Simulation summary

## Sc8Ag (I4/mmm, tetragonal)
DFT-r2SCAN results
mean atoms-in-molecules (AIM) basin volume for Sc: 21.2 Å³
mean atoms-in-molecules (AIM) basin volume for Ag: 35.9 Å³

## YSb3O9 (Cmcm)
DFT-r2SCAN results
mean atoms-in-molecules (AIM) basin volume for Y: 14.5 Å³
mean atoms-in-molecules (AIM) basin volume for Sb: 8.9 Å³
mean atoms-in-molecules (AIM) basin volume for O: 13.7 Å³

## CsRb2Bi2Cl9 (P-3m1, trigonal)
r2SCAN+rVV10 results
mean atoms-in-molecules (AIM) basin volume for Cs: 39.5 Å³
mean atoms-in-molecules (AIM) basin volume for Rb: 31.2 Å³
mean atoms-in-molecules (AIM) basin volume for Bi: 19.7 Å³
mean atoms-in-molecules (AIM) basin volume for Cl: 34.3 Å³

## CsK5O2I2 (Cmmm, orthorhombic)
r2SCAN+rVV10 results
mean atoms-in-molecules (AIM) basin volume for Cs: 36.4 Å³
mean atoms-in-molecules (AIM) basin volume for K: 22.4 Å³
mean atoms-in-molecules (AIM) basin volume for O: 21.9 Å³
mean atoms-in-molecules (AIM) basin volume for I: 57.7 Å³

## SrPdAgAs2 (P4/nmm, tetragonal)
DFT-r2SCAN results
mean atoms-in-molecules (AIM) basin volume for Sr: 18.8 Å³
mean atoms-in-molecules (AIM) basin volume for Pd: 19.9 Å³
mean atoms-in-molecules (AIM) basin volume for Ag: 20.8 Å³
mean atoms-in-molecules (AIM) basin volume for As: 22.9 Å³

## CaYCuAs2 (P63mc)
DFT-r2SCAN results
mean atoms-in-molecules (AIM) basin volume for Ca: 14.0 Å³
mean atoms-in-molecules (AIM) basin volume for Y: 15.5 Å³
mean atoms-in-molecules (AIM) basin volume for Cu: 16.2 Å³
mean atoms-in-molecules (AIM) basin volume for As: 32.0 Å³

## PtP4F12 (I-43m, cubic)
r2SCAN+rVV10 results
mean atoms-in-molecules (AIM) basin volume for Pt: 27.7 Å³
mean atoms-in-molecules (AIM) basin volume for P: 8.8 Å³
mean atoms-in-molecules (AIM) basin volume for F: 16.0 Å³

## Pd4Cu5 (Immm)
DFT-r2SCAN results
mean atoms-in-molecules (AIM) basin volume for Pd: 15.3 Å³
mean atoms-in-molecules (AIM) basin volume for Cu: 11.3 Å³

## Sc6RuRh5 (Cmmm)
DFT-r2SCAN results
mean atoms-in-molecules (AIM) basin volume for Sc: 10.0 Å³
mean atoms-in-molecules (AIM) basin volume for Ru: 22.9 Å³
mean atoms-in-molecules (AIM) basin volume for Rh: 22.9 Å³

## Cu2Au5In (I4/mmm, tetragonal)
DFT-r2SCAN results
mean atoms-in-molecules (AIM) basin volume for Cu: 12.1 Å³
mean atoms-in-molecules (AIM) basin volume for Au: 18.6 Å³
mean atoms-in-molecules (AIM) basin volume for In: 15.3 Å³

## MgAg4Ga4 (C2/m, monoclinic)
DFT-r2SCAN results
mean atoms-in-molecules (AIM) basin volume for Mg: 6.1 Å³
mean atoms-in-molecules (AIM) basin volume for Ag: 20.7 Å³
mean atoms-in-molecules (AIM) basin volume for Ga: 17.8 Å³

## AgCoMnCl6 (P-31c, trigonal)
r2SCAN+U results
mean atoms-in-molecules (AIM) basin volume for Ag: 18.0 Å³
mean atoms-in-molecules (AIM) basin volume for Co: 10.5 Å³
mean atoms-in-molecules (AIM) basin volume for Mn: 10.2 Å³
mean atoms-in-molecules (AIM) basin volume for Cl: 26.4 Å³

## ZnInPS (R3m, rhombohedral)
DFT-r2SCAN results
mean atoms-in-molecules (AIM) basin volume for Zn: 14.8 Å³
mean atoms-in-molecules (AIM) basin volume for In: 20.2 Å³
mean atoms-in-molecules (AIM) basin volume for P: 27.7 Å³
mean atoms-in-molecules (AIM) basin volume for S: 29.1 Å³

## Ti4Fe3Co2 (P-3m1, trigonal)
DFT-r2SCAN results
mean atoms-in-molecules (AIM) basin volume for Ti: 10.1 Å³
mean atoms-in-molecules (AIM) basin volume for Fe: 15.6 Å³
mean atoms-in-molecules (AIM) basin volume for Co: 16.2 Å³

## Sr2Pd3PtGe4 (P-4m2)
DFT-r2SCAN results
mean atoms-in-molecules (AIM) basin volume for Sr: 18.0 Å³
mean atoms-in-molecules (AIM) basin volume for Pd: 21.3 Å³
mean atoms-in-molecules (AIM) basin volume for Pt: 23.8 Å³
mean atoms-in-molecules (AIM) basin volume for Ge: 18.4 Å³

## Ti2Pt9Sn (P4/mmm, tetragonal)
DFT-r2SCAN results
mean atoms-in-molecules (AIM) basin volume for Ti: 8.8 Å³
mean atoms-in-molecules (AIM) basin volume for Pt: 17.2 Å³
mean atoms-in-molecules (AIM) basin volume for Sn: 13.8 Å³